First-principles data

According to r2SCAN+rVV10, Ni/graphene (single adatom) at 3% biaxial tension has a nearest-neighbor C distance at the lowest-energy site of 2.09 Å, an adsorption height at the most stable site, measured from the clean surface's topmost atom of 1.45 Å, an atoms-in-molecules (AIM) charge at the lowest-energy site of 0.51 e and a size of the adatom's Hirshfeld spin moment at its lowest-energy binding site of 0.00 μB.